Computed values

CCSD(T)//ωB97X-D3(BJ) run on gas-phase ion-pair formation e⁻ + Mo(NtBu)Cl → MoCl⁻ + NtBu⁺ (rearranged) + e⁻ (remark: not checked against measurements; some of this molecule's thresholds have a large triples correction; a ground state's spin is unsure) finished: Eth (thermochemical, 0 K) = 9.90 eV
r2SCAN-D4//ωB97X-D3(BJ) run on complex of Rh(CH2CHCH2)2Cl with Ti(CH2CHCH2)Cl3 formed when Rh(CH2CHCH2)3 and TiCl4 exchange ligands in the gas phase, spin-zero state (remark: not checked against measurements) finished: enthalpy at 298 K with respect to the infinitely separated reactants = -5.6 kJ/mol
rev-vdW-DF2//r2SCAN+rVV10 run on bulk solid Sc2O3 [Ia-3], etch reaction 1/2 Sc2O3(s) + 3 Hhfac(g) → Sc(hfac)3(g) + 1.5 H2O(g) (remark: only r2SCAN+rVV10 has a lab check's verdict; the last uptake includes an O atom's return to its site) finished: overall reaction energy, normalized per atom removed = -0.47 eV
ωB97M-V/SMD//B3LYP-D4 run on second transition state in the aqueous cleavage of the Si-N bond of SiF-NH at a corner of the cage Si4(NH)6, whose other corners bear H (a cluster model of silicon nitride) by F⁻, 3 further explicit waters, etchant at 1 mol/L, associative path; at this point: H transfer finished: Si–N(leaving group) Wiberg bond index = 0.69, IAO partial charge of the leaving nitrogen atom = -1.18 e